Simulation summary

PET-OMAD-S (machine-learned potential) predicts that PbSn6Si3 [No. 160] (with the lattice vectors of Sn6GeSi3) (remark: without LO-TO splitting) has an ω_max(Γ) of 364 1/cm.

PET-OMat-S (machine-learned potential) gives AgLa2Sr [No. 99] an incompressibility of 22 GPa.